Simulation summary

3C-SiC, Sc_C; HSE06 (remark: not checked against measurements); lowest stable charge state q: 0.00 e